Computed values

formula	symmetry	functional	result
C7H10N6O8S	P-1	r2SCAN+rVV10	field gradient Vzz (S) 21.3 ×10²¹ V/m²; field gradient's asymmetry (S) 0.52; quadrupole coupling size (S) 35.8 MHz; highest NQR line (S) 18.7 MHz
Cr3FeAs4	P2/m	r2SCAN	field gradient Vzz (Fe) -12.3 ×10²¹ V/m²; field gradient's asymmetry (Fe) 0.46